| Crystal | Symmetry | Case | Theory | Remark | Result |
|---|---|---|---|---|---|
| diamond-cubic Ge | Fd-3m | In on Ge's site next to a vacancy of Ge, at the measured lattice, charge -2, spin 1/2, about C2h symmetry, nucleus: Ge with 4 Ge at 2.44 to 2.46 Å, 2.46 Å from the atom with the most spin, mean of 4 alike | PBEsol on HSE06 geometries | probably depends on the cell's size; sensitive to the k-mesh | net spin on the atom (in its Voronoi cell) 0.021 electrons |
| 4H-CSi | P63mc, no. 186 | gold interstitial, 4H polytype, charge +2, spin 1/2, about Cs symmetry, nucleus: Si with 4 C at 1.84 to 1.89 Å, 1.84 Å from the atom with the most spin, mean of 2 alike | r²SCAN on HSE06 geometries | - | net spin on the atom (in its Voronoi cell) 0.005 electrons |
| AlN | - | nitrogen vacancy neighboring silicon on the aluminum site, charge -1, spin 1/2, about Cs symmetry, nucleus: Al with 3 N at 1.93 to 1.95 Å, 2.71 Å from the atom with the most spin, mean of 2 alike | PBEsol on HSE06 geometries | - | net spin on the atom (in its Voronoi cell) 0.167 electrons |
| ordered Hf0.5Zr0.5O2 | Pc, no. 7 | tungsten on the hafnium site neighboring gallium on the hafnium site, polar orthorhombic phase, Hf and Zr in alternate (001) planes, charge -2, spin 3/2, about C1 symmetry, nucleus: Zr with 7 O at 2.04 to 2.25 Å, 3.43 Å from the atom with the most spin | PBEsol on HSE06 geometries | - | net spin on the atom (in its Voronoi cell) 0.016 electrons |
| Si | - | substitutional zinc neighboring substitutional tellurium, charge +1, spin 1/2, about Cs symmetry, nucleus: Zn with 3 Si at 2.32 to 2.39 Å and 1 Te at 2.69 Å, part of the defect, 2.39 Å from the atom with the most spin | r²SCAN on HSE06 geometries | probably depends on the cell's size | net spin on the atom (in its Voronoi cell) 0.087 electrons |
| monoclinic HfO2 | P21/c | Ba on Hf's site, charge -1, spin 1/2, about C1 symmetry, nucleus: Hf with 7 O at 2.04 to 2.21 Å, 2.16 Å from the atom with the most spin | DFT-HSE06 | this charge is never the stable one | net spin on the atom (in its Voronoi cell) -0.007 electrons; net p spin on the atom (in its PAW sphere) -0.001 electrons; net d spin on the atom (in its PAW sphere) -0.006 electrons |
| monoclinic O2Zr | - | chromium on the zirconium site, charge -1, spin 3/2, about C1 symmetry, nucleus: Zr with 7 O at 2.05 to 2.27 Å, 3.12 Å from the atom with the most spin | DFT-HSE06 | - | net spin on the atom (in its Voronoi cell) 0.002 electrons; net s spin on the atom (in its PAW sphere) 0.002 electrons; net d spin on the atom (in its PAW sphere) 0.001 electrons |
| α-Al2O3 | R-3c | Os on Al's site, charge +2, spin 3/2, about C3 symmetry, nucleus: Os with 6 O at 1.91 to 1.96 Å, part of the defect and with the most spin | r²SCAN on HSE06 geometries | - | net spin on the atom (in its Voronoi cell) 1.977 electrons |
| HfO4Si | I41/amd, no. 141 | titanium on the hafnium site neighboring phosphorus on the silicon site, charge 0, spin 1/2, about C2v symmetry, nucleus: Ti with 8 O at 2.08 to 2.63 Å, part of the defect and with the most spin | r²SCAN on HSE06 geometries | - | net spin on the atom (in its Voronoi cell) 0.921 electrons |
| rutile O2Sn | P42/mnm, no. 136 | nitrogen on the oxygen site neighboring indium on the tin site, charge +3, spin 1/2, about C1 symmetry, nucleus: Sn with 6 O at 2.00 to 2.24 Å, 3.16 Å from the atom with the most spin | PBEsol on HSE06 geometries | - | net spin on the atom (in its Voronoi cell) 0.015 electrons |
| beta-N4Si3 | - | bismuth on the silicon site, charge -2, spin 1/2, about Cs symmetry, nucleus: Si with 4 N at 1.67 to 1.78 Å, 3.46 Å from the atom with the most spin, mean of 2 alike | DFT-HSE06 | - | net spin on the atom (in its Voronoi cell) 0.006 electrons; net p spin on the atom (in its PAW sphere) 0.002 electrons; net d spin on the atom (in its PAW sphere) 0.001 electrons |